Computed values

1. GaAlPAs [R3m]: GFN1-xTB (tight binding) volume 22 Å³ per atom
2. MoSnTe4 [No. 59]: HSE06 density of states within about 0.4 eV of the Fermi level 0.428 states/eV per atom
3. In4N2PAs [No. 111]: HISS calculated band gap 0.0 eV
4. ilmenite-type MgGeO3 [R-3], -3% biaxial strain in the (10-10) plane: PBEsol energy relative to the unstrained cell 19.32 meV/atom, mean in-plane stress, positive in tension -10.89 GPa
5. WAlO4 [Cmmm]: r²SCAN lowest optical phonon at the zone centre (negative if imaginary) 158.5 cm⁻¹
6. Tl3YAc2Te6 [No. 12]: HSE06 lattice constant a 8.128 Å, lattice constant b 14.06 Å, lattice constant c 8.585 Å, density 6.857 g/cm³, mean distance to the nearest neighbour 3.248 Å, β of the conventional cell 108.4 °
7. Ti6SeO5 [P-62m], -2% biaxial strain in the (10-10) plane: r²SCAN (remark: without LO-TO splitting) highest zone-center phonon frequency 521 cm⁻¹
8. Cu4AlTa [No. 216]: r2SCAN+rVV10 volume 13 Å³ per atom
9. InCoMn2 [No. 216]: PBEsol (remark: not the ground state) formation energy 0.3 eV per atom
10. PdHf2N [No. 166]: r²SCAN resistivity times mean free path, ρλ (in the basal plane) 9.588 10⁻¹⁶ Ω m²
11. InNiRhSc [No. 44]: r²SCAN (remark: doubtful: a reported test of magnetic order or of stability may not show what is said of it) lattice constant a 4.534 Å, lattice constant b 4.537 Å, lattice constant c 6.162 Å
12. Mo3TaTi2 [No. 156]: PBEsol elastic constant C33 266.4 GPa, elastic constant C44 79.47 GPa, Drude plasma energy (mean over directions) 5.130 eV, Drude plasma energy (in the basal plane) 4.968 eV, Drude plasma energy (along c) 5.440 eV, resistivity times mean free path, ρλ (mean over directions) 7.945 10⁻¹⁶ Ω m²
13. TaAu3Al2 [P4/mmm]: PBEsol (remark: without LO-TO splitting) highest zone-center phonon frequency 265 cm⁻¹
14. WMoNaCs3O8 [No. 156], (0001) in-plane biaxial strain of -1%: HSE06 calculated band gap 6.2 eV
15. LaAu2Pb2 [I4/mmm]: HSE06 calculated band gap 0.0 eV
16. HgCdSe2 [No. 122]: PBEsol bulk modulus 52 GPa
17. RbY2CsS4 [P-6m2]: HSE06 density 3.867 g/cm³, mean distance to the nearest neighbour 2.927 Å, lattice constant a 4.073 Å, lattice constant c 15.67 Å, mean distance from the Cs site to its 6 nearest neighbours 3.470 Å
18. Pb2Tl2S3 [No. 12], (001) in-plane biaxial strain of +2%, no out-of-plane cell relaxation: BEEF-vdW calculated band gap 0.9 eV
19. cubic YOH [No. 216]: r2SCAN+D3(BJ) volume 12 Å³ per atom
20. CaSrTe2 [No. 160]: DD-RSH-CAM calculated band gap 2.8 eV
21. Ge2BiGaTe5 [Cm]: HSE06 mean electron effective mass 0.14 electron masses
22. AlZnBO4 [No. 82], (001) in-plane biaxial strain of +1.6%, no out-of-plane cell relaxation: PET-OMAD-S (machine-learned potential) energy relative to the unstrained cell 5.397 meV/atom, mean in-plane stress, positive in tension 5.190 GPa
23. GeSiO4 [No. 65], (001) in-plane biaxial strain of +1%: r2SCANh calculated band gap 4.8 eV
24. P2S3 [No. 62]: PET-OMat-S+D3(BJ) (machine-learned potential) volume 20 Å³ per atom